* CdSeSO₇ [#2]: r2SCAN meta-GGA mass density 3.32 g/cc, energy of cohesion 3.73 eV atom⁻¹
* Fe₃Ni₃Se₅S₃ [#6]: r2SCAN meta-GGA mass density 5.69 g/cc, energy above the lowest-energy combination of other phases 60 meV per atom, energy of cohesion 3.91 eV atom⁻¹, DOS at E_F 0.35 per eV per atom